Simulation summary

| formula | symmetry | case | method | surface formation energy [J/m²] |
|---|---|---|---|---|
| TaWMo | I4mm | (110) surface, 13.5 Å film | PBEsol | 3.23 |
| Cu2NiBa | R3m, No. 160 | (11-20) facet, 6.3 Å thick film | r2SCAN | 0.96 |